DFT results

## tetragonal Sm2Be2GeO7 (space group P-42_1m)
r²SCAN results
elastic constant C11: 289 GPa
elastic constant C12: 123 GPa
elastic constant C13: 96.4 GPa
elastic constant C33: 270 GPa
elastic constant C44: 79.7 GPa
elastic constant C66: 97.9 GPa

## cinnabar-type HgSe
r²SCAN+rVV10 and r²SCAN results
elastic constant C11: 41.9 GPa
elastic constant C12: 10.7 GPa
elastic constant C13: 19.3 GPa
elastic constant C33: 51.6 GPa
elastic constant C44: 19.6 GPa
elastic constant C14: 10.3 GPa

## rhombohedral Ti3V2W(PO4)6 (space group R3)
r²SCAN+U and HSE06 results
elastic constant C15: -2.0 GPa

## ZnMnAl4Se8 (space group C2)
r²SCAN and HSE06 results
elastic constant C11: 75.8 GPa
elastic constant C12: 34.2 GPa
elastic constant C13: 13.0 GPa
elastic constant C22: 64.7 GPa
elastic constant C23: 34.2 GPa
elastic constant C33: 75.9 GPa